Computed values

Cu2InO4Sc (R-3m, rhombohedral) / DFT (r2SCAN) / conduction-band effective mass 0.64 m_0
As2BrClSr4 (P-1, triclinic), at a pressure of 3 GPa / DFT (r2SCAN) / conduction-band effective mass 0.35 m_0
Ag2CdCl4 (C2/m, monoclinic), constrained to the K2CdCl4 lattice / DFT (r2SCAN) / conduction-band effective mass 0.37 m_0
Al2O7Sn2 (C2/c, monoclinic), constrained to the Al2Ge2O7 lattice / DFT-PBEsol / conduction-band effective mass 0.32 m_0
ordered InTe0.5Se0.5 (Fmmm, orthorhombic) / mBJ / conduction-band effective mass 0.67 m_0
wolframite-type ScTaO4 (P2/c) / DFT (r2SCAN) (remark: doubtful) / conduction-band effective mass 1.59 m_0
CdPb2S2Se (Imm2, orthorhombic), +2.25% shear deformation between [001] and [100] / GLLB-SC / conduction-band effective mass 0.20 m_0
SeS (P1), at 3 GPa / r2SCAN+D3(BJ) (remark: doubtful) / conduction-band effective mass 0.25 m_0